Task: estimate the r2SCAN+rVV10 result for In5SnSb3Te (space group #1).
Answer: hydrostatic bulk modulus 42.5 GPa